Simulation summary

r²SCAN predicts that Ti₂O(PO₄)₂ (space group P1̄) has a C11 of 111 GPa, a C12 of 25.0 GPa, a C13 of 28.6 GPa, a C22 of 34.0 GPa, a C23 of 25.8 GPa and a C33 of 89.5 GPa.
r²SCAN predicts that SrPt₂O₄ (space group P1̄) has a C44 of 53.9 GPa, a C55 of 54.2 GPa, a C66 of 63.4 GPa, a C14 of 15.4 GPa, a C15 of -11.1 GPa and a C16 of 20.6 GPa.
r²SCAN+U predicts that MgTi₈O₁₆ (space group P1) has a C44 of 64.9 GPa, a C55 of 65.1 GPa, a C66 of 64.3 GPa, a C14 of -9.8 GPa, a C15 of 10.0 GPa and a C16 of -1.8 GPa.
r²SCAN predicts that BiGa₂SbO₈ (space group Cmmm) has a C44 of 112 GPa, a C55 of 78.4 GPa and a C66 of 46.1 GPa.
r²SCAN gives Co10AlB3 (space group Fm-3m) a C11 of 305 GPa, a C12 of 183 GPa and a C44 of 101 GPa.
r²SCAN predicts that hcp yttrium(III) hydride (space group P6₃cm) has a C11 of 190 GPa, a C12 of 53.2 GPa, a C13 of 19.5 GPa, a C33 of 173 GPa and a C44 of 40.7 GPa.
r²SCAN predicts that Ni₅B₂ (space group C2/c) has a C46 of 11.0 GPa.
r²SCAN predicts that HfNiSi (space group Pnma) has a C44 of 130 GPa, a C55 of 120 GPa and a C66 of 138 GPa.
r²SCAN gives La₂WO₆ (space group P2/c) a C46 of -1.2 GPa.
r²SCAN predicts that Sr₂SnIrO₆ (space group P2₁/c) has a C44 of 72.9 GPa, a C55 of 71.6 GPa, a C66 of 84.6 GPa, a C15 of 1.3 GPa, a C25 of -6.5 GPa and a C35 of 7.7 GPa.
r²SCAN predicts that Sc₃CoAl (space group C2/m) has a C11 of 128 GPa, a C12 of 66.5 GPa, a C13 of 40.2 GPa, a C22 of 108 GPa, a C23 of 63.0 GPa and a C33 of 94.9 GPa.
r²SCAN predicts that Pt₈B₂P (space group C2/m) has a C44 of 48.8 GPa, a C55 of 108 GPa, a C66 of 95.3 GPa, a C15 of -22.3 GPa, a C25 of 70.4 GPa and a C35 of 0.1 GPa.
r²SCAN predicts that SrSn(AsO4)2 (space group C2/m) has a C44 of 53.2 GPa, a C55 of 40.4 GPa, a C66 of 32.0 GPa, a C15 of -19.1 GPa, a C25 of -16.6 GPa and a C35 of -14.9 GPa.
r²SCAN gives TiTa8W2 (space group C2/m) a C44 of 66.6 GPa, a C55 of 65.0 GPa, a C66 of 79.0 GPa, a C15 of -0.4 GPa, a C25 of 1.6 GPa and a C35 of -5.8 GPa.
r²SCAN gives MnRu3Al4 (space group I4/mmm) a C11 of 368 GPa, a C12 of 79.0 GPa, a C13 of 120 GPa, a C33 of 297 GPa, a C44 of 138 GPa and a C66 of 97.5 GPa.
r²SCAN gives Ta₂Co₃Au₂ (space group R3̄m) a C11 of 282 GPa, a C12 of 159 GPa, a C13 of 104 GPa, a C33 of 279 GPa, a C44 of 56.5 GPa and a C14 of 6.2 GPa.
r²SCAN+rVV10 predicts that KTaS₄ (space group C2/c) has a C46 of 1.5 GPa.
r²SCAN gives V3Se4 (space group C2/m) a C46 of 9.3 GPa.
r²SCAN gives Mg3Zr2Ga3 (space group Pmmm) a C11 of 154 GPa, a C12 of 62.8 GPa, a C13 of 52.3 GPa, a C22 of 151 GPa, a C23 of 32.6 GPa and a C33 of 153 GPa.
r²SCAN gives LaNi₅Zn₇ (space group Imm2) a C11 of 215 GPa, a C12 of 83.0 GPa, a C13 of 76.1 GPa, a C22 of 239 GPa, a C23 of 56.8 GPa and a C33 of 229 GPa.
r²SCAN+rVV10 gives zinc hexafluoroantimonate (space group P1̄) a C45 of 0.1 GPa, a C46 of -0.8 GPa and a C56 of -4.6 GPa.
r²SCAN predicts that Ta₆NbIr (space group Cmmm) has a C44 of 63.0 GPa, a C55 of 56.9 GPa and a C66 of 47.9 GPa.
r²SCAN+rVV10 gives CaIn2Bi2 (space group P63/mmc) a C11 of 68.2 GPa, a C12 of 24.8 GPa, a C13 of 24.5 GPa, a C33 of 62.2 GPa and a C44 of 19.2 GPa.
r²SCAN predicts that monoclinic Rb₂KInF₆ has a C11 of 50.8 GPa, a C12 of 34.7 GPa, a C13 of 27.6 GPa, a C22 of 51.0 GPa, a C23 of 22.6 GPa and a C33 of 65.2 GPa.
r²SCAN gives Zr₄C₂SbAs (space group P6̄m2) a C11 of 200 GPa, a C12 of 134 GPa, a C13 of 115 GPa, a C33 of 263 GPa and a C44 of 116 GPa.
r²SCAN predicts that SrCuGa₃ (space group Cmcm) has a C44 of 43.5 GPa, a C55 of 51.4 GPa and a C66 of 47.3 GPa.
r²SCAN predicts that trizinc tellurate (space group C2/c) has a C44 of 66.9 GPa, a C55 of 47.4 GPa, a C66 of 48.6 GPa, a C15 of -22.3 GPa, a C25 of 0.0 GPa and a C35 of -2.3 GPa.
r²SCAN+U gives Mn₃O₂(BO₃) (space group Pbam) a C11 of 292 GPa, a C12 of 139 GPa, a C13 of 100 GPa, a C22 of 252 GPa, a C23 of 110 GPa and a C33 of 232 GPa.
r²SCAN predicts that Zr₄PtAg (space group P4/mmm) has a C11 of 201 GPa, a C12 of 80.0 GPa, a C13 of 105 GPa, a C33 of 146 GPa, a C44 of 70.0 GPa and a C66 of 44.5 GPa.
r²SCAN predicts that MgNbMn4 (space group F-43m) has a C11 of 148 GPa, a C12 of 19.4 GPa and a C44 of 80.3 GPa.
r²SCAN gives SrTiV₂O₈ (space group C2/m) a C11 of 80.6 GPa, a C12 of 47.2 GPa, a C13 of 29.8 GPa, a C22 of 183 GPa, a C23 of 57.1 GPa and a C33 of 115 GPa.
r²SCAN+rVV10 predicts that Sc₅BiSb₄ (space group Immm) has a C11 of 123 GPa, a C12 of 24.8 GPa, a C13 of 66.2 GPa, a C22 of 164 GPa, a C23 of 24.7 GPa and a C33 of 122 GPa.